First-principles data

- (010)-oriented CuLa2Si2 surface in C2/m, slab thickness = 8.4 Å: HISS (remark: doubtful: it includes the strain energy of another functional's geometry) γ_surf 1.30 J m⁻²
- LiSr3IrO6 in R-3c, Ru substituting for Ir, 1 in 4: TM near-Fermi-level density of states (DOS, window half-width ≈ 0.4 eV) 0.286 states/eV per atom, spin polarization near the Fermi level -68.18 %, total spin moment per cell 9 μ_B, maximum local spin moment 1.885 μ_B